Calculated properties

HfC [Fm-3m], Ta on Hf's site by PBEsol on r²SCAN geometries (remark: not checked against measurements) → solution energy of Ta relative to bulk Ta and bulk Hf 0.26 eV
Ag atom inserted into amorphous Zr2Al2O7, q = +1, EF = Eg/2 above the VBM, average of the lowest-energy sites of all cells by r²SCAN (remark: not checked against measurements; a learned potential made the glass) → solution energy relative to bulk Ag 1.72 eV, solution energy relative to a free Ag atom -1.15 eV